crystal & method & remark & reaction energy at infinite separation of the adsorbed species [eV] \\
\hline
bond scission of adsorbed CH$_2$OH that gives HCHO* and H* on iridium (111) & rev-vdW-DF2 & not checked against measurements & 0.01 \\